Computed values

HSE06 predicts that fluorine occupying one sulfur site in a single layer of 2H-WS2 in vacuum with both in-plane lattice constants expanded by 2% (remark: such sites, shapes and spins missed their lab check) has a total spin moment, charge state +1 of 0.0 μB, a d_min(F–W) in charge state +1 of 2.23 angstrom, an atomic charge of F by Bader partitioning, total charge +1 of -0.74 e, a total spin moment, charge state 0 of 1 μB, a d_min(F–W) in charge state 0 of 2.14 angstrom and an atomic charge of F by Bader partitioning, total charge 0 of -0.75 e.

HSE06 predicts that substitutional defect Ga_Mo in an unsupported 2H-MoTe2 sheet one monolayer thick (remark: may be a broken-symmetry spin state; such sites, shapes and spins missed their lab check) has a total spin moment, charge state -2 of 1 μB.

HSE06 predicts that an In vacancy near the interface of pseudomorphic In0.5Ga0.5As on InP(001) (3.7 Å into the InP from interface 1, at a site bonded to 4 P) (remark: one site in one model) has an integrated spin density in charge state -2 of 1 μB, a d_min(P–P) across the vacancy, q = -2 of 3.66 angstrom and a highest Hirshfeld atomic spin density, on P, q = -2 of 0.64 μB.

HSE06+D3(BJ) predicts that a near-interfacial H_i defect in the a-Al2O3/single-layer MoS2 heterostructure (0.4 Å into the monolayer MoS2 from interface 2, bonded to 1 S at charge +1, bonded to 1 S at charge -1) (remark: one site in one model) has an integrated spin density in charge state -1 of 0.00 μB, a shortest bond length of the H atom, to S, charge state -1 of 1.390 angstrom and an IAO-based partial atomic charge on H at total charge -1 of 0.03 e.

HSE06 predicts that interstitial oxygen near the interface of amorphous Al2O3 on (-201) β-Ga2O3 (0.7 Å into the β-Ga2O3 from interface 1, bonded to 3 Ga at charge +1, bonded to 3 Ga at charge -2) (remark: one site in one model; the defect moves or rebonds away from this site) has an integrated spin density in charge state +1 of 1 μB, a shortest bond length of the O atom, to Ga, charge state +1 of 1.872 angstrom, an IAO-based partial atomic charge on O at total charge +1 of -0.76 e and a highest Hirshfeld atomic spin density, on O, q = +1 of 0.44 μB.

HSE06 predicts that Zn_Al near the a-Al2O3/a-InGaZnO4 interface (2.0 Å deep in the a-Al2O3 layer measured from interface 2, bonded to 4 O) (remark: one site in one model) has an integrated spin density in charge state -1 of 0.00 μB, a shortest bond length of the Zn atom, to O, charge state -1 of 1.847 angstrom and an IAO-based partial atomic charge on Zn at total charge -1 of 1.56 e.

HSE06 gives an O vacancy with added NH near the interface of monoclinic HfO2(001) on amorphous SiO2 (located in the monoclinic-phase HfO2, 0.7 Å off interface #1) (remark: one site in one model; the passivant doesn't stay bonded at the defect) an integrated spin density in charge state -2 of 0.00 μB.

HSE06 gives an interstitial O atom near the interface of SiO2 with GaN(1-100) (in a-SiO2, 0.7 Å from interface 1, bonded to 2 Ga + 1 Si for q = +2 and 1 Ga + 1 Si for q = -2) (remark: one site in one model; the defect moves or rebonds away from this site) an integrated spin density in charge state +1 of 1 μB, a shortest bond length of the O atom, to Si, charge state +1 of 1.643 angstrom, an IAO-based partial atomic charge on O at total charge +1 of -0.81 e and a highest Hirshfeld atomic spin density, on N, q = +1 of 0.62 μB.

HSE06 gives a near-interface V_O–H complex for Hf0.5Zr0.5O2/SiO2 on Si(001) (interface 2, first SiO2/Hf0.5Zr0.5O2 contact, 0.1 Å inside a-Hf0.5Zr0.5O2) (remark: one site in one model; the passivant doesn't stay bonded at the defect; its depth differs with its charge) an integrated spin density in charge state 0 of 1 μB, a shortest bond length of the H atom, to O, charge state 0 of 0.967 angstrom, an IAO-based partial atomic charge on H at total charge 0 of 0.43 e and a highest Hirshfeld atomic spin density, on Zr, q = 0 of 0.35 μB.

HSE06 predicts that an arsenic vacancy with H added, close to the interface between Al2O3 and As-terminated In0.5Ga0.5As(001) (top interface Al2O3/In0.5Ga0.5As(001) with As termination, no. 1, 1.1 Å on the In0.5Ga0.5As side) (remark: one site in one model; the passivant doesn't stay bonded at the defect; its depth differs with its charge) has an integrated spin density in charge state +4 of 0.00 μB, a shortest bond length of the H atom, to O, charge state +4 of 0.970 angstrom and an IAO-based partial atomic charge on H at total charge +4 of 0.42 e.

HSE06 gives the P_Si–H complex near the Si(001)/SiO2 interface (d_int = 2.7 Å (in Si, from interface #1)) (remark: one site in one model; its depth differs with its charge) an integrated spin density in charge state +2 of 0.00 μB.

HSE06 gives O_i near the a-ZrO2/a-SiO2 interface (a-ZrO2, 0.4 Å from interface 1, bonding 1 O + 1 Zr (charge +2) / 1 Si + 1 Zr (charge -2)) (remark: one site in one model) an integrated spin density in charge state +2 of 0.00 μB, a shortest interatomic distance from the O atom to a bonded neighbor, O, charge state +2 of 1.378 angstrom and an IAO-based partial atomic charge on O at total charge +2 of -0.41 e.

r2SCAN+rVV10 gives free-standing graphene with a divacancy whose 4 rim atoms are replaced by N and O in turn (periodic model of the sheet, 70 atoms per cell) a total spin magnetic moment of 0.00 μB, a radius of the widest straight channel through the sheet (to the nuclei) of 1.88 Å, an out-of-plane buckling of 0.01 Å and a largest displacement of an atom as the defect relaxes of 0.11 Å.

HSE06 gives O vacancy close to the Ge(001)/GeO2 interface (0.9 Å deep in the a-GeO2 layer measured from interface 2, bonded to 2 Ge) (remark: one site in one model) an integrated spin density in charge state +1 of 1 μB, a d_min(Ge–Ge) across the vacancy, q = +1 of 4.80 angstrom and a highest Hirshfeld atomic spin density, on Ge, q = +1 of 0.30 μB.

HSE06 gives an O vacancy with added 2 H near the interface of amorphous La2O3 on amorphous SiO2 (0.5 Å into the amorphous La2O3 from interface 1) (remark: one site in one model) an integrated spin density in charge state +2 of 0.00 μB.

HSE06 predicts that a near-interfacial V_Si center in an Al2O3-on-Si(001) stack (0.4 Å into the Si from interface 2, the lower (001) face of Si against Al2O3, at a site bonded to 2 O + 2 Si) (remark: one site in one model; its rebonding leaves an atom further out short of a bond) has an integrated spin density in charge state +2 of 0.00 μB and a shortest distance between neighboring atoms across the vacancy, O-Si, charge state +2 of 1.75 angstrom.